Simulation summary

With PBEsol on HSE06 geometries, we obtain for chromium in an interstitial position paired with a substitutional carbon dopant in diamond cubic Si (charge 0, spin 2, about Cs symmetry, nucleus: Si with 4 Si at 2.36 Å, 3.3 Å from the atom with the most spin) a net spin on the atom (in its Voronoi cell) of 0.024 electrons.
Calculations on a vacancy on the carbon sublattice paired with a boron substitutional on silicon in 4H-SiC (4H polytype, charge 0, spin 1/2, on the hexagonal site of C and the quasi-cubic site of Si, about Cs symmetry, nucleus: Si with 3 C at 1.88 Å, with the most spin) with HSE06 yield a net spin on the atom (in its Voronoi cell) of 0.407 electrons, a net s spin on the atom (in its PAW sphere) of 0.045 electrons, a net p spin on the atom (in its PAW sphere) of 0.154 electrons and a net d spin on the atom (in its PAW sphere) of 0.001 electrons.
With DD-PBE0 on HSE06 geometries, we obtain for tantalum in an interstitial position in beta-Si3N4 (charge +2, spin 3/2, about S6 symmetry, nucleus: Si with 4 N at 1.70 to 1.78 Å, 2.85 Å from the atom with the most spin, mean of 6 alike) a net spin on the atom (in its Voronoi cell) of 0.028 electrons.
Calculations on hydrogen in an interstitial position paired with fluorine in an interstitial position in monoclinic HfO2 (charge -1, spin 1/2, about C1 symmetry, nucleus: Hf with 7 O at 2.04 to 2.25 Å, 5.67 Å from the atom with the most spin) with HSE06 (remark: this charge is never the stable one) yield a net spin on the atom (in its Voronoi cell) of 0.007 electrons and a net d spin on the atom (in its PAW sphere) of 0.006 electrons.
With r2SCAN on HSE06 geometries, we obtain for an osmium substitutional on silicon in α-quartz SiO2 in No. 154 (charge +1, spin 1/2, about C2 symmetry, nucleus: Si with 4 O at 1.60 to 1.62 Å, 5.56 Å from the atom with the most spin, mean of 2 alike) a net spin on the atom (in its Voronoi cell) of 0.000 electrons.
With DD-PBE0 on HSE06 geometries, we obtain for hydrogen in an interstitial position in zinc-blende SiGe in No. 216 (an ordered alloy, charge 0, spin 1/2, about C3v symmetry, nucleus: Ge with 4 Si at 2.40 to 2.42 Å, 4.0 Å from the atom with the most spin, mean of 3 alike) (remark: this charge is never the stable one; probably depends on the cell's size; sensitive to the k-mesh) a net spin on the atom (in its Voronoi cell) of 0.020 electrons.
With r2SCAN on HSE06 geometries, we obtain for an iron substitutional on silicon in sinoite (Si2N2O) (charge 0, spin 2, about C1 symmetry, nucleus: Si with 1 O at 1.62 Å and 3 N at 1.71 to 1.73 Å, 2.98 Å from the atom with the most spin) a net spin on the atom (in its Voronoi cell) of 0.013 electrons.
With r2SCAN on HSE06 geometries, we obtain for Cu on Zn's site in wurtzite ZnO in P63mc (charge 0, spin 1/2, about Cs symmetry, nucleus: Cu with 4 O at 1.89 to 2.01 Å, part of the defect and with the most spin) (remark: its structure isn't quite that of the measured centre) a net spin on the atom (in its Voronoi cell) of 0.706 electrons.
Calculations on a vacancy on the oxygen sublattice paired with a nitrogen substitutional on oxygen in monoclinic ZrO2 (charge 0, spin 1/2, on the O site with 4 Zr at a mean 2.21 Å and the O site with 3 Zr at a mean 2.09 Å, about C1 symmetry, nucleus: Zr with 7 O at 2.06 to 2.28 Å, 3.39 Å from the atom with the most spin) with DD-PBE0 on HSE06 geometries yield a net spin on the atom (in its Voronoi cell) of 0.006 electrons.
Calculations on a fluorine substitutional on oxygen in zircon-type HfSiO4 (charge 0, spin 1/2, about Cs symmetry, nucleus: Si with 3 O at 1.61 to 1.62 Å and 1 Si at 2.66 Å, with the most spin) with DD-PBE0 on HSE06 geometries (remark: this charge is never the stable one) yield a net spin on the atom (in its Voronoi cell) of 0.450 electrons.
With r2SCAN on HSE06 geometries, we obtain for a carbon substitutional on oxygen in HfZrO4 in No. 7 (polar orthorhombic phase, Hf and Zr in alternate (001) planes, charge +1, spin 1/2, on the O site with 2 Hf and 2 Zr at a mean 2.19 Å, about C1 symmetry, nucleus: C with 1 O at 1.43 Å, 2 Zr at 2.23 to 2.26 Å and 2 Hf at 2.36 to 2.53 Å, part of the defect and with the most spin) (remark: this charge is never the stable one) a net spin on the atom (in its Voronoi cell) of 0.638 electrons.